cubic AgAl7 in Fm-3m | DFT-HSE06 | average DOS within approximately ±0.4 eV of the Fermi level 0.301 states/eV per atom
Ta5C2N3 in P-6m2, neutral Ta vacancy (next to 3 C and 3 N), 40-atom cell | DFT-PBEsol | average DOS within approximately ±0.4 eV of the Fermi level 0.397 states/eV per atom
La2Pt3Zn2 in P21/m, Au substituting for Zn, 1 in 8 | DFT-HSE06 | average DOS within approximately ±0.4 eV of the Fermi level 0.409 states/eV per atom
tetragonal LuPd2Si2 in I4/mmm | vdW-DF-cx | average DOS within approximately ±0.4 eV of the Fermi level 0.488 states/eV per atom
cubic Al2Pd in Fm-3m, Pt_Al, sublattice concentration 1/32 | MS-PBEl (remark: doubtful) | average DOS within approximately ±0.4 eV of the Fermi level 0.368 states/eV per atom
orthorhombic Mn2Ni5Si in Pbam, neutral Ni_Mn, 32-atom simulation cell | DFT-PBEsol | average DOS within approximately ±0.4 eV of the Fermi level 0.698 states/eV per atom | spin polarization around the Fermi energy 1.42 % | total magnetic moment per cell 32.28 μB | largest local magnetic moment (spin contribution) 3.287 μB
triclinic Al9Cu2Pt4 in P-1, neutral Cu_Pt (next to 8 Al, 1 Cu and 2 Pt), 30-atom simulation cell | DFT-PBEsol | average DOS within approximately ±0.4 eV of the Fermi level 0.217 states/eV per atom
Ta5Si3 in Fmmm, Pt substituting for Ta (site 1 of 3), 1 in 20 | HSEsol | average DOS within approximately ±0.4 eV of the Fermi level 0.325 states/eV per atom
orthorhombic IrMoO5 in Amm2, Ta_Ir, sublattice concentration 1/4 | DFT-PBEsol (remark: doubtful) | average DOS within approximately ±0.4 eV of the Fermi level 0.345 states/eV per atom
triclinic S2SnTe2W in P1, Se_S (site 1 of 4), sublattice concentration 1/8 | rVV10 | average DOS within approximately ±0.4 eV of the Fermi level 0.429 states/eV per atom
monoclinic NiSi4Ti2Zr in Pm | DFT-PBEsol | average DOS within approximately ±0.4 eV of the Fermi level 0.588 states/eV per atom
HfPd14Ag in P4/mmm, neutral Pd vacancy (site 5 of 5), 32-atom cell | r2SCAN-L | average DOS within approximately ±0.4 eV of the Fermi level 1.091 states/eV per atom
orthorhombic CrHfSi in Pnma | BLYP | average DOS within approximately ±0.4 eV of the Fermi level 0.700 states/eV per atom
tetragonal Au2CaMg in P4/mmm, neutral Mg_Ca, 32-atom simulation cell | HSEsol | average DOS within approximately ±0.4 eV of the Fermi level 0.330 states/eV per atom
monoclinic Pd3Ti2 in C2/m | optB88-vdW | average DOS within approximately ±0.4 eV of the Fermi level 0.903 states/eV per atom
CaYPd4In2 in P-6m2, Ba substituting for Ca, 1 in 4 | DFT-r2SCAN | average DOS within approximately ±0.4 eV of the Fermi level 0.472 states/eV per atom
Ti4CrPd3 in P4/mmm, neutral Cr vacancy, 32-atom cell | DFT-PBEsol | average DOS within approximately ±0.4 eV of the Fermi level 1.169 states/eV per atom
1T-S2Ta, Y_Ta, sublattice concentration 1/9 | DFT-r2SCAN | average DOS within approximately ±0.4 eV of the Fermi level 0.435 states/eV per atom
tetragonal AuMg4Sc5 in P4/mmm, Mn_Mg (8-fold site), sublattice concentration 1/16 | DFT-PBEsol | average DOS within approximately ±0.4 eV of the Fermi level 0.990 states/eV per atom
HfZrCS in P-6m2 | optB88-vdW | average DOS within approximately ±0.4 eV of the Fermi level 0.227 states/eV per atom
trigonal Ge5Si2Sn in P3m1, As_Si (site 3 of 4), x_As = 6.25% | DFT-PBEsol | average DOS within approximately ±0.4 eV of the Fermi level 0.156 states/eV per atom
L12 Rh3V | DFT-r2SCAN | average DOS within approximately ±0.4 eV of the Fermi level 0.675 states/eV per atom
Ir3Si in I4/mcm | DFT (LDA) | average DOS within approximately ±0.4 eV of the Fermi level 0.613 states/eV per atom
Sc4RuInGa2 in R-3m | DFT-HSE06 | average DOS within approximately ±0.4 eV of the Fermi level 0.307 states/eV per atom
Pd2TeSe6 in P-31m, Pb substituting for Pd, 1 in 6 | TM | average DOS within approximately ±0.4 eV of the Fermi level 0.422 states/eV per atom
Sc2IrO6 in P42/mnm, Yb substituting for Sc, 1 in 8 | DFT-PBEsol | average DOS within approximately ±0.4 eV of the Fermi level 0.794 states/eV per atom
W2N3 in Cm, neutral W interstitial, 30-atom cell | MS0 (remark: doubtful: the average over energy may be far from the value at the Fermi level itself, and can even change the other way) | average DOS within approximately ±0.4 eV of the Fermi level 0.208 states/eV per atom
tetragonal Au5Hf3 in P4/mmm | r2SCAN+SOC | average DOS within approximately ±0.4 eV of the Fermi level 0.481 states/eV per atom
tetragonal Fe2PdRh in P4/mmm, In_Pd, sublattice concentration 1/8 | DFT-r2SCAN | average DOS within approximately ±0.4 eV of the Fermi level 0.577 states/eV per atom | total magnetic moment per cell 0.000 μB | largest local magnetic moment (spin contribution) 3.157 μB
tetragonal MgOSc2Y in P4/mmm, neutral V_O, 30-atom simulation cell | DFT-PBEsol | average DOS within approximately ±0.4 eV of the Fermi level 0.899 states/eV per atom
A15 IrMo3, Ta_Mo, x_Ta = 16.7% | DFT (LDA) | average DOS within approximately ±0.4 eV of the Fermi level 1.066 states/eV per atom
HfNb3C4 in Cmmm, Ta substituting for Nb (site 1 of 2), 1 in 12 | DFT-HSE06 | average DOS within approximately ±0.4 eV of the Fermi level 0.269 states/eV per atom